HSE06 hybrid DFT predicts that ScRh4In3 [R-3m] (remark: doubtful: the average over energy may be far from the value at the Fermi level itself, and can even change the other way) has a density of states within about 0.2 eV of the Fermi energy of 0.288 states/eV per atom.

DFT (PBEsol) gives anti-ThCr2Si2-type Gd2BiO2 a density of states within about 0.2 eV of the Fermi energy of 0.140 states/eV per atom, a degree of spin polarisation around E_F of -10.67 % and a largest atomic spin magnetic moment of 6.830 μ_B.

DFT (PBEsol) gives MgRh2Zn3Si2 [P3m1] a density of states within about 0.2 eV of the Fermi energy of 0.188 states/eV per atom.

rev-vdW-DF2 predicts that 1T-HfTe2 [P-3m1] (+0.75% shear strain between [1-100] and [11-20]) has a density of states within about 0.2 eV of the Fermi energy of 0.292 states/eV per atom, a Fermi-surface average of v_F of 4.586 10⁵ m/s, an E(ε) − E(0) of 0.154 meV/atom and a τ_shear of 0.227 GPa.

DFT (PBEsol) predicts that Tl2WBr6 [Fm-3m] (-1% biaxial strain parallel to (111)) has a density of states within about 0.2 eV of the Fermi energy of 0.969 states/eV per atom, an E(ε) − E(0) of 0.758 meV/atom and a mean in-plane stress (negative in compression) of -0.459 GPa.

BEEF-vdW predicts that Ca2AgGe2 [C2/m] has a density of states within about 0.2 eV of the Fermi energy of 0.330 states/eV per atom.

r2SCAN meta-GGA predicts that UPd5Al2 [I4/mmm] (+1.5% biaxial strain in the (110) plane) has a density of states within about 0.2 eV of the Fermi energy of 0.678 states/eV per atom, a degree of spin polarisation around E_F of 69.22 % and a largest atomic spin magnetic moment of 2.349 μ_B.

MS-PBEl predicts that Ta2Se3 [P2_1/m] (-1.5% biaxial strain parallel to (100)) has a density of states within about 0.2 eV of the Fermi energy of 0.377 states/eV per atom.

DFT (PBEsol) predicts that Ti6Ga2C [I4/mmm] (in the V6Ga2C lattice) has a density of states within about 0.2 eV of the Fermi energy of 1.119 states/eV per atom.

optB86b-vdW gives PbTi2HfO6 [Fm-3m] (under an applied pressure of 8 GPa) (remark: doubtful) a density of states within about 0.2 eV of the Fermi energy of 0.454 states/eV per atom and a largest atomic spin magnetic moment of 0.667 μ_B.

PBEsol+D3(BJ) predicts that GaBiSe2Te [P3m1] has a density of states within about 0.2 eV of the Fermi energy of 0.080 states/eV per atom.

WC predicts that La4Zn2Al [R-3m] has a density of states within about 0.2 eV of the Fermi energy of 1.098 states/eV per atom.

r2SCAN+D3(BJ) gives Ti2Ag [I4/mmm] (-2.25% uniaxial strain along [001]) a density of states within about 0.2 eV of the Fermi energy of 0.491 states/eV per atom, a Fermi-surface average of v_F of 4.128 10⁵ m/s, an E(ε) − E(0) of 1.159 meV/atom and a tension-positive uniaxial stress of -1.330 GPa.

HSE06 hybrid DFT gives Rh3ReAs4 [Pm] a density of states within about 0.2 eV of the Fermi energy of 0.393 states/eV per atom.

HSE06 hybrid DFT predicts that CoPtCu2Al4 [P4mm] has a density of states within about 0.2 eV of the Fermi energy of 0.236 states/eV per atom, a degree of spin polarisation around E_F of -19.26 % and a largest atomic spin magnetic moment of 1.298 μ_B.

r2SCAN meta-GGA gives ZrW3Si2 [Fmm2] a density of states within about 0.2 eV of the Fermi energy of 0.726 states/eV per atom.